First-principles data

bare 4H-SiC(11-20), recoil ejection of C from the surface, kick along the outward normal to the C atom, which has 3 C-Si bonds to the surface and is outermost, 1.07 nm² cell at 0 K
functional: RPBE on r2SCAN geometries
remark: not checked against measurements
unrelaxed removal energy of neutral C (all atoms fixed): 8.66 eV

Sn_Se in free-standing puckered monolayer SnSe
functional: rev-vdW-DF2
remark: not checked against measurements
formation energy when neutral (from α-Sn and solid Se): 2.17 eV
defect formation energy in the neutral charge state, Sn-rich limit: 1.49 eV
defect formation energy in the neutral charge state, Se-rich limit: 2.86 eV